We ran r2SCAN meta-GGA on the (321) Ca3Ga4Ni4 surface (space group No. 217) (spin polarization neglected) and found that its γ_surf is 1.29 J/m2. We ran r²SCAN+rVV10 on the (510) surface of Ag2ZnIn2S5 (space group C2221) and found that its γ_surf is 0.62 J/m2. When the (111) CdCu2S2SiTe2 surface (space group No. 42) is calculated with r2SCAN meta-GGA, the γ_surf is 0.33 J/m2. When the (101) LaScSi3 surface (space group No. 63) is calculated with r²SCAN+rVV10, the γ_surf is 1.09 J/m2. When the (10-11) Ag3NdTe3 surface (space group No. 148) is calculated with r²SCAN+rVV10, the γ_surf is 0.47 J/m2. When the (101) surface of GaOF (space group P41212) is calculated with r2SCAN meta-GGA, the γ_surf is 0.91 J/m2. When the (11-1) Cu2HgS3SeSi surface (space group No. 8) is calculated with r2SCAN meta-GGA, the γ_surf is 0.43 J/m2. We ran r²SCAN+rVV10 on the (001) In3MgPd surface (space group No. 14) and found that its γ_surf is 0.80 J/m2.